DFT results

amorphous InGaZnO4 with 6.9 OH per nm², N atom (in C8H18N2W; bonded to C and W, and to Ga of the surface) of the adsorbed product of the step O-H* + O-W(NtBu)2(NMe2)* → (O)2W(NtBu)2* + HNMe2 (earlier: W(NtBu)2(NMe2)2 binds at O-H and loses NMe2 as HNMe2), coverage 0.86 per nm² by HSE06 ΔSCF on r2SCAN+rVV10 geometries (remark: not checked against measurements; one small patch, and a learned potential made the glass; the surface is metastable, as it has a lower form; the product may have lower forms) => core-level N 1s binding-energy shift (relative to N bonded to C and W in gaseous W(NtBu)2(NMe2)2) 0.41 eV